{"compound": "(100) BaPdO3 surface", "space_group": "C2/m", "system": "14.6 Å slab", "method": "MACE-MPA-0+D3(BJ) (machine-learned potential)", "surface energy per unit area [J/m2]": 0.67}
{"compound": "TaNb2CrN2", "space_group": "P4/nmm", "system": "(100) surface, 9.2 Å film", "method": "MACE-MPA-0 (machine-learned potential)", "surface energy per unit area [J/m2]": 2.22}
{"compound": "(101) Ti4CoGe3 surface", "space_group": "I4/mcm", "system": "8.8 Å slab", "method": "HSE", "remark": "doubtful: it includes the strain energy of another functional's geometry", "surface energy per unit area [J/m2]": 1.89}
{"compound": "(10-10) Mg2MnPd3 surface", "space_group": "P-3m1", "system": "3.8 Å slab", "method": "SevenNet-l3i5 (machine-learned potential)", "remark": "not the ground state", "surface energy per unit area [J/m2]": 1.27}
{"compound": "(010) IrCo surface", "space_group": "Pnma", "system": "8.4 Å slab", "method": "GGA-PBEsol", "surface energy per unit area [J/m2]": 2.56}
{"compound": "(110) Ti3FeIr2 surface", "space_group": "P4/mmm", "system": "4.1 Å slab", "method": "GGA-PBEsol", "surface energy per unit area [J/m2]": 2.38}
{"compound": "(100) Sr2As surface", "space_group": "I4/mmm", "system": "7.1 Å slab", "method": "GGA-PBEsol", "surface energy per unit area [J/m2]": 0.53}
{"compound": "Au3Cu", "space_group": "Pm-3m", "system": "(311) surface, 3.6 Å film", "method": "SevenNet-0 (machine-learned potential)", "surface energy per unit area [J/m2]": 0.87}
{"compound": "(111) CrIr3 surface", "space_group": "Pm-3m", "system": "6.5 Å slab", "method": "MACE-MPA-0 (machine-learned potential)", "surface energy per unit area [J/m2]": 2.46}
{"compound": "(001) Ni3Si4 surface", "space_group": "C2/m", "system": "9.0 Å slab", "method": "HSE", "remark": "doubtful: it includes the strain energy of another functional's geometry", "surface energy per unit area [J/m2]": 1.54}
{"compound": "TaRuCoZn", "space_group": "F-43m", "system": "(110) surface, 16.9 Å film", "method": "HSE", "remark": "doubtful: it includes the strain energy of another functional's geometry", "surface energy per unit area [J/m2]": 2.92}
{"compound": "(100) InSn3 surface", "space_group": "I4/mmm", "system": "9.3 Å slab", "method": "HISS", "remark": "doubtful: it includes the strain energy of another functional's geometry", "surface energy per unit area [J/m2]": 0.34}
{"compound": "(110) Ba4SiCl4 surface", "space_group": "C2/m", "system": "13.2 Å slab", "method": "HSE", "surface energy per unit area [J/m2]": 0.43}
{"compound": "Cd2SSe", "space_group": "Pmmn", "system": "(100) surface, 7.8 Å film", "method": "GGA-PBEsol", "surface energy per unit area [J/m2]": 0.58}
{"compound": "(110) AgZn4 surface", "space_group": "I4/m", "system": "13.0 Å slab", "method": "GGA-PBEsol", "surface energy per unit area [J/m2]": 1.14}
{"compound": "(101) Sc2HfIn3 surface", "space_group": "P4/mmm", "system": "6.1 Å slab", "method": "HSE", "remark": "doubtful: it includes the strain energy of another functional's geometry", "surface energy per unit area [J/m2]": 1.36}